| Crystal | Space group | Theory | Remark | Formation energy referenced to the Pmc21 phases of AlBN2 and AlBP2 [meV per atom] |
|---|---|---|---|---|
| AlBPN | No. 26 | PBE+D3(BJ) | doubtful: it includes the strain energy of another functional's geometry | 114.7 |